Calculated properties

[r2SCAN meta-GGA] antimony-doped wurtzite GaN (8.33% of cation sites), stress-free, one quasi-random Ga44Sb4N48 cell (remark: not checked against measurements): static relative permittivity εr normal to c at constant strain = 12.30, static dielectric constant along c at fixed strain = 13.61
[DFT (PBEsol)] Mg and Hf co-doped wurtzite GaN (16.7% and 16.7% of cation sites, respectively), stress-free, one quasi-random Ga32Mg8Hf8N48 cell (remark: not checked against measurements): static relative permittivity εr normal to c at constant strain = 10.80, static dielectric constant along c at fixed strain = 13.09
[HSE06 hybrid DFT] In and Y co-doped wurtzite AlN (8.33% and 8.33% of cation sites, respectively), stress-free, one quasi-random Al40In4Y4N48 cell: static relative permittivity εr normal to c at constant strain = 8.67, static dielectric constant along c at fixed strain = 10.37
[r2SCAN meta-GGA] indium-doped wurtzite AlN (8.33% of cation sites), (0001) film at +2% biaxial strain, one quasi-random Al44In4N48 cell (remark: not checked against measurements): static relative permittivity εr normal to c at constant strain = 8.50, static dielectric constant along c at fixed strain = 9.89
[DFT-LDA] Sr and Ti co-doped wurtzite AlN (25% and 25% of cation sites, respectively), stress-free, one quasi-random Al24Sr12Ti12N48 cell: static relative permittivity εr normal to c at constant strain = 12.83, static dielectric constant along c at fixed strain = 16.45
[r2SCAN meta-GGA] Mg and Hf co-doped wurtzite AlN (16.7% and 16.7% of cation sites, respectively), (0001) film at +1% biaxial strain, one quasi-random Al32Mg8Hf8N48 cell (remark: not checked against measurements): static relative permittivity εr normal to c at constant strain = 9.06, static dielectric constant along c at fixed strain = 12.53
[DFT-LDA] wurtzite ZnO with Se on 4.17% of the anion sites, stress-free, Zn48O46Se2 cell (remark: not checked against measurements): static relative permittivity εr normal to c at constant strain = 9.77, static dielectric constant along c at fixed strain = 10.79
[DFT (PBEsol)] lutetium-doped wurtzite GaN (33.3% of cation sites), (0001) film at -3% biaxial strain, one quasi-random Ga32Lu16N48 cell (remark: not checked against measurements): static relative permittivity εr normal to c at constant strain = 10.65, static dielectric constant along c at fixed strain = 12.21
[r2SCAN meta-GGA] wurtzite GaN with B on 16.7% of the cation sites, stress-free, one quasi-random Ga40B8N48 cell (remark: not checked against measurements): static relative permittivity εr normal to c at constant strain = 10.05, static dielectric constant along c at fixed strain = 11.77
[DFT-LDA] wurtzite AlN with Ca on 8.33% of the cation sites and Ti on 8.33% of the cation sites, (0001) film at +1% biaxial strain, one quasi-random Al40Ca4Ti4N48 cell (remark: not checked against measurements): static relative permittivity εr normal to c at constant strain = 9.56, static dielectric constant along c at fixed strain = 12.20
[r2SCAN meta-GGA] wurtzite GaN with Zn on 4.17% of the cation sites and Nb on 2.08% of the cation sites, stress-free, one quasi-random Ga45Zn2NbN48 cell (remark: not checked against measurements): static relative permittivity εr normal to c at constant strain = 10.03, static dielectric constant along c at fixed strain = 11.27
[DFT-LDA] scandium-doped wurtzite AlN (41.7% of cation sites), stress-free, one quasi-random Al28Sc20N48 cell: static relative permittivity εr normal to c at constant strain = 10.18, static dielectric constant along c at fixed strain = 15.74
[DFT (PBEsol)] lutetium-doped wurtzite GaN (41.7% of cation sites), stress-free, one quasi-random Ga28Lu20N48 cell (remark: not checked against measurements): static relative permittivity εr normal to c at constant strain = 11.20, static dielectric constant along c at fixed strain = 13.77
[DFT (PBEsol)] Be and Ti co-doped wurtzite AlN (25% and 25% of cation sites, respectively), stress-free, one quasi-random Al24Be12Ti12N48 cell (remark: functionals disagree widely): static relative permittivity εr normal to c at constant strain = 11.97, static dielectric constant along c at fixed strain = 24.50
[DFT (PBEsol)] B and Gd co-doped wurtzite AlN (4.17% and 4.17% of cation sites, respectively), stress-free, one quasi-random Al44B2Gd2N48 cell: static relative permittivity εr normal to c at constant strain = 9.01, static dielectric constant along c at fixed strain = 10.43
[DFT (PBEsol)] lanthanum-doped wurtzite Al₀.₆₇Sc₀.₃₃N (16.7% of cation sites), (0001) film at -3% biaxial strain, one quasi-random Al24Sc16La8N48 cell (remark: not checked against measurements): static relative permittivity εr normal to c at constant strain = 14.71, static dielectric constant along c at fixed strain = 17.04
[HSE06 hybrid DFT] wurtzite Al0.75Sc0.25N with Be on 4.17% of the cation sites and O on 4.17% of the anion sites, stress-free, one quasi-random Al34Sc12Be2N46O2 cell: static relative permittivity εr normal to c at constant strain = 8.79, static dielectric constant along c at fixed strain = 11.97
[HSE06 hybrid DFT] Ca and Hf co-doped wurtzite AlN (12.5% and 12.5% of cation sites, respectively), stress-free, one quasi-random Al36Ca6Hf6N48 cell: static relative permittivity εr normal to c at constant strain = 9.12, static dielectric constant along c at fixed strain = 11.60
[DFT-LDA] Ca and Si co-doped wurtzite AlN (16.7% and 16.7% of cation sites, respectively), (0001) film at -1% biaxial strain, one quasi-random Al32Ca8Si8N48 cell (remark: not checked against measurements): static relative permittivity εr normal to c at constant strain = 9.30, static dielectric constant along c at fixed strain = 11.03
[DFT-LDA] scandium-doped wurtzite AlN (16.7% of cation sites), (0001) film at -2% biaxial strain, one quasi-random Al40Sc8N48 cell (remark: not checked against measurements): static relative permittivity εr normal to c at constant strain = 8.75, static dielectric constant along c at fixed strain = 10.58
[DFT (PBEsol)] indium-doped wurtzite Al₀.₆₇Sc₀.₃₃N (8.33% of cation sites), stress-free, one quasi-random Al28Sc16In4N48 cell: static relative permittivity εr normal to c at constant strain = 10.29, static dielectric constant along c at fixed strain = 13.90
[r2SCAN+rVV10] wurtzite GaN with Be on 4.17% of the cation sites and O on 4.17% of the anion sites, stress-free, one quasi-random Ga46Be2N46O2 cell (remark: not checked against measurements): static relative permittivity εr normal to c at constant strain = 9.92, static dielectric constant along c at fixed strain = 10.60
[r2SCAN meta-GGA] wurtzite AlN doped with Mg on 12.5% of cation sites and charge-compensated by vacancies on 4.17% of the N sites, stress-free, one quasi-random Al42Mg6N46 cell: static relative permittivity εr normal to c at constant strain = 8.07, static dielectric constant along c at fixed strain = 9.69
[r2SCAN meta-GGA] wurtzite AlN with Ga on 16.7% of the cation sites and Y on 16.7% of the cation sites, stress-free, one quasi-random Al32Ga8Y8N48 cell: static relative permittivity εr normal to c at constant strain = 9.54, static dielectric constant along c at fixed strain = 11.52